Simulation summary

Within vdW-DF-cx, a germanium atom occupying an oxygen lattice site (5-fold site) in YAP (AlO3Y) (substituted fraction x = 1/24) (remark: doubtful: it includes the strain energy of another functional's geometry) is found to have a substitution energy of 12.63 eV.